DFT results

LaThN$_2$ (space group I4$_1$/amd)
functional: r2SCAN meta-GGA
average volume per atom: 17.9 Å3/atom

ZnAl (space group P6$_3$/mmc)
functional: r2SCAN meta-GGA
average volume per atom: 15.1 Å3/atom